Within r2SCAN+rVV10, 1T-germanium disulfide is found to have an exfoliation energy of 17.4 meV/Å².
CrCl2F in Immm was studied in r2SCAN+rVV10, where its exfoliation energy equals 13.9 meV/Å².